Simulation summary

[DFT (PBEsol)] Cr [Im-3m]: lattice parameter a = 2.817 Å, theoretical density = 7.728 g/cc, average nearest-neighbor distance = 2.439 Å [experiment: a = 2.89 Å (bcc, 300 K), density 7.1 g/cm³ (given as specific gravity)]
[DFT (PBEsol)] VNbO4 [No. 65], -1.5% uniaxial deformation along [100]: lattice parameter a = 6.469 Å, unit-cell edge length b = 6.648 Å, cell length c = 2.979 Å, theoretical density = 5.387 g/cc, average nearest-neighbor distance = 1.965 Å, minimum first-shell coordination distance d_min of O = 1.953 Å
[SCAN] MgCuSn2H6 [No. 38]: density of states within about 0.2 eV of the Fermi energy = 0.132 states/eV per atom
[PET-OMat-S (machine-learned potential)] FeCo2Pd [No. 99], under biaxial strain of +2.4% in the (110) plane: atomic volume = 12.5 Å³/atom